Calculations on PH₃ on (2×2)-reconstructed GaAs(100) terminated in As–S bonded pairs (undissociated, 0.78 molecules/nm²) with ωB97M-V//r²SCAN+rVV10 (remark: not checked against measurements; a bond of the surface opens) yield an electronic adsorption energy ΔE_ads, exothermic negative of -0.39 eV.

With harmonic transition-state theory on r²SCAN+rVV10//rev-vdW-DF2, we obtain for the HfSi(210) surface reaction CH₂* → CH* + H* (Si-terminated slab, cell edges b < c < a) (remark: the same calculation in rev-vdW-DF2 missed its lab check on barriers) a log10 of the forward rate constant in s⁻¹ at 200 °C of 2.9, a log10 of the forward rate constant in s⁻¹ at 300 °C of 4.7, a log10 of the forward rate constant in s⁻¹ at 400 °C of 6.0 and a log10 of the reverse rate constant in s⁻¹ at 300 °C, per site at unit coverages of 6.4.

Calculations on Mn_Mg in ordered Mg₀.₇₅Cd₀.₂₅Te in No. 215 (ordered phase of the alloy) with r²SCAN+rVV10 yield a distance between Mn and its nearest neighbor Te in the +1 charge state of 2.69 Å, a distance of the Mn atom from the lattice site, charge +1 of 0.01 Å, a distance between Mn and its nearest neighbor Te in the 0 charge state of 2.74 Å and a distance of the Mn atom from the lattice site, charge 0 of 0.00 Å.

Calculations on Ga_N in niobium nitride (Nb₄N₃) in No. 139 (most stable of the symmetry-inequivalent sites, chemical-potential limits from the pure elements or the onset of spontaneous vacancies, other compounds neglected) with optB86b-vdW on r²SCAN geometries (remark: not checked against measurements) yield a solution energy of Ga under Nb-rich conditions, relative to bulk Ga of 3.73 eV and a solution energy of Ga under N-rich conditions, relative to bulk Ga of 6.41 eV.

Calculations on one adsorbed Au atom on an Rh(110) substrate with transition-state theory on PBEsol (remark: the same calculation in r2SCAN+rVV10 missed its lab check on barriers; the prefactor is assumed, and may be tenfold off) yield a rate constant kex(25 °C) per path for exchange with a surface atom of 1.1e-06 s⁻¹, a rate constant kex(100 °C) per path for exchange with a surface atom of 0.0049 s⁻¹, a rate constant kex(250 °C) per path for exchange with a surface atom of 73 s⁻¹ and a rate constant kex(400 °C) per path for exchange with a surface atom of 15000 s⁻¹.

With r²SCAN molecular dynamics, we obtain for one impact of a neutral 50 eV Ar atom on (101) α-cristobalite SiO₂ with an OCH₃ density of 4.9 nm⁻² (incident along the normal, on a line that passes 2.00 Å from H 1.9 Å above the top and 1.51 Å from H 0.6 Å above the top, slab at 0 K) (remark: the slab is thin for this impact; one trajectory, not a mean) a residual kinetic energy of the retained atoms when the run ends at 279 fs of 5.50 eV, a ΔE_pot at end of run (279 fs) of 8.56 eV and a time-integrated power lost through damping to the surrounding solid at the end of the 279 fs trajectory of 36.04 eV.

With LAK on r²SCAN geometries, we obtain for an O atom (bonded to 3 In and 1 Ga; to 3 In without the defect; 2.85 Å from the defect) at interstitial H (charge +1; as a hydroxyl; nearest metals Ga at 2.5 Å, In at 2.6 Å, Ga at 2.6 Å, Ga at 2.7 Å and In at 2.8 Å) in amorphous In-Ga oxide (In:Ga = 1:1) (remark: such values missed their lab check; a learned potential made the glass; includes a lasting rearrangement of the glass) a C_Q (e²qQ/h) of ¹⁷O of 1.81 MHz.

With rev-vdW-DF2, we obtain for an ordered monolayer of the amine C6H7N (R-NH2 → RNH2*, R = phenyl) on bare Au(111) (3.92 molecules per nm², 2 per cell) (remark: this kind of calculation missed its lab check; such tilts were far too large; without the herringbone reconstruction; not every molecule is bonded to the surface) an avg. tail tilt vs. surface normal of 53.5 degrees.

Calculations on a Hf_Al-Mg_Al pair in aluminium nitride (charge -1, spin 1/2, about Cs symmetry, nucleus: N with 3 Al at 1.87 to 1.89 Å and 1 Hf at 2.12 Å, 2.12 Å from the atom with the most spin) with r²SCAN on HSE06 geometries (remark: rough, as it's sensitive to the k-mesh; in a test radical the isotropic part was over 25% off the all-electron value) yield an a_iso(¹⁴N) of 7.99 MHz and a ¹⁴N dipolar HFCC A_dip (A∥ = A_iso + 2A_dip) of 1.31 MHz.

Calculations on the band of the Hf-Cl stretch of Cl bonded to Hf (one mode per cell) at the reacting site after the step HfCl4 → HfCl3* + Cl* on Ru(0001)-(2×2)-O (hcp hollow, 1/4 ML) (lateral cell size 1.0 nm²) with rev-vdW-DF2 (remark: not checked against measurements; the product may have lower forms) yield an integrated IR absorption intensity per cell, polarised along the surface normal of 38 km/mol.

Calculations on Ge substituting for Si at the C-core basal-plane 90° Shockley partial in carborundum in No. 186 (4H polytype, Burgers vector 1/3⟨1-100⟩, line along ⟨11-20⟩, glide plane (0001), core structure: glide set, with the single-period reconstruction, one defect per 12.3 Å of line) with dielectric-dependent r²SCAN hybrid on r²SCAN geometries (remark: the same calculation in r2SCAN missed its lab check in Si) yield an Eb to the dislocation (q = 0, Eb > 0 attractive) of 0.26 eV.

Calculations on the reaction CH2OH* → CHOH* + H* on Mo/Si-terminated tetragonal MoSi2(110) with harmonic transition-state theory on optB88-vdW//rev-vdW-DF2 (remark: the same calculation in rev-vdW-DF2 missed its lab check on barriers) yield a log10 of the forward rate constant in s⁻¹ at 200 °C of 6.0, a log10 of the forward rate constant in s⁻¹ at 300 °C of 7.4, a log10 of the forward rate constant in s⁻¹ at 400 °C of 8.4 and a log10 of the reverse rate constant in s⁻¹ at 300 °C, per site at unit coverages of 8.1.

With r²SCAN on PBEsol geometries, we obtain for randomly distributed Pd_Cu substitutional defects in copper dialuminide in No. 140 (concentration 36% on the copper sublattice, 11.9 per 100 sites overall) an approximate Cu share of the projected DOS at the Fermi level of 32 %, an approximate Al share of the projected DOS at the Fermi level of 42 % and an approximate Pd share of the projected DOS at the Fermi level of 26 %.

With RPBE//rev-vdW-DF2, we obtain for atomic H adsorbed on Si-terminated tetragonal WSi₂(112) precovered with 6.4 CH per nm² (simulation cell of 1.24 nm² in the surface plane) (remark: the same calculation in rev-vdW-DF2 missed its lab check on clean surfaces; the surface itself rearranges) a formation energy relative to H₂(g) of -0.33 eV and a change in E_ads with respect to the pristine surface (positive = less strongly bound) of 0.19 eV.

Calculations on diamond(111), with one H on each top C atom, after adsorbing 9.1 O per nm² (lateral cell area of 0.88 nm²) with rev-vdW-DF2//r²SCAN+rVV10 (remark: r2SCAN+rVV10 missed its lab check on level shifts) yield a vacuum level offset between the modified and unmodified surfaces (modified minus unmodified), referenced to the bulk-like region of the slab of 1.15 eV.

With DD-PBE0 on HSE06 geometries, we obtain for an Al_Zr-Y_Zr pair in baddeleyite (zirconium(IV) oxide) (charge -1, spin 1/2, about C1 symmetry, nucleus: Zr with 7 O at 2.03 to 2.35 Å, 2.17 Å from the atom with the most spin) (remark: this charge is never the stable one; the isotropic part is numerically unsure by about 3 MHz; the isotropic part lacks core polarization) an isotropic hyperfine parameter a for zirconium-91 of 12.1 MHz.

With rev-vdW-DF2, we obtain for the reaction Rh(Cp)* → Rh(cyclo[CCHCHCHCH])* + H* on Al/Rh-terminated RhAl(110) precovered with 4.9 AlCl per nm² (simulation cell of 1.01 nm² in the surface plane) a C-H bond length in the transition state (breaking bond) of 1.73 Å, a magnitude of the imaginary frequency at the transition state in the rigid-slab approximation of 599 1/cm, a q_Bader(ads) at the TS of -1.83 e and a zero-point vibrational energy correction to the forward reaction barrier of -0.17 eV.

Calculations on the reaction of ZrClI₃ with HI to form ZrI₄ and HCl in the gas phase with PW6B95-D3(BJ)//ωB97X-D3(BJ) (remark: the same calculation in ωB97M-V missed its lab check on activation energies) yield an activation enthalpy at 298 K relative to the separated reactants on the singlet surface of 28.6 kJ mol⁻¹.

With HISS, we obtain for a Si dangling bond (backed by three Si, a centre of the Pb family) with added OH near the interface of SiO₂/Si₀.₇₅Ge₀.₂₅(110) interface with the Si₀.₇₅Ge₀.₂₅ strained to Si (within Si₀.₇₅Ge₀.₂₅, 1.0 Å from interface no. 1) (remark: one site in one model; the site was built around H, so may be tight; a lower structure may be missing; its depth differs with its charge; not checked against measurements) a binding energy (positive if bound) relative to a free OH radical, charge 0 before and after of 4.64 eV, a binding energy (positive if bound) relative to a free OH radical, Fermi level at the VBM of Si₀.₇₅Ge₀.₂₅ of 4.64 eV, a binding energy relative to an isolated OH radical (positive if bound), EF at the middle of the Si₀.₇₅Ge₀.₂₅ gap of 4.64 eV and a binding energy (positive if bound) relative to a free OH radical, Fermi level at the CBM of Si₀.₇₅Ge₀.₂₅ of 4.45 eV.

Calculations on Mo diffusion by exchange with a vacancy in wolfram in No. 223 (on the W sublattice, in a pair with one W vacancy) with optB86b-vdW on r²SCAN geometries (remark: not checked against measurements) yield an activation energy for migration in the [100] direction of 2.66 eV, an upper bound on the migration barrier for three-dimensional diffusion of 2.75 eV, a highest saddle-point energy for solute jumps, relative to the most stable solute–vacancy pair of 1.71 eV and a vacancy–solute binding energy, positive for attraction of -0.03 eV.

With rev-vdW-DF2, we obtain for Al(CH₃)₂Cl adsorbed on Al/Cu-terminated η2-CuAl(001) (axes b < c < a) a shortest interfacial Al–Cu bond, adsorbate Al to surface Cu of 2.37 Å, a minimum Al(ads)-Al(surf) bond distance of 2.70 Å, a shortest interfacial C–Al bond, adsorbate C to surface Al of 2.18 Å, a shortest interfacial Cl–Al bond, adsorbate Cl to surface Al of 2.38 Å, a largest Al-C bond length inside the adsorbate of 2.19 Å and an Al–Cl bond length in the adsorbate of 2.37 Å.

With HISS, we obtain for Ti_Mo in 2H-moly disulfide (overall spin moment 0 μB when the defect charge is 0, 1 μB when it is -1) (remark: such barriers missed their lab check, and real ones can be far lower) a ΔEb for h⁺ capture (Marcus), initial charge state -1 of 0.06 eV.

With r²SCAN-D4/SMD//B3LYP-D4 with no outer waters and a literature proton hydration energy, we obtain for the formation of [Sn(C₆H₄O₇)(H₂O)]²⁻(aq) and H⁺(aq) from [Sn(C₆H₅O₇)(H₂O)]⁻(aq) (ligand, in any protonation state: citrate) (remark: the same calculation in ωB97M-V/SMD missed its lab check; the method's mean absolute error on like measurements is 4.0 log units) a −log₁₀ Ka (T = 25 °C) of 8.4.

Calculations on the gas-phase dissociation InMe2(NC4H8) → InMe2 + NC4H8 (ligand: pyrrolidino) with CCSD(T)//ωB97X-D3(BJ) (remark: not checked against measurements) yield a D_0 of 2.78 eV.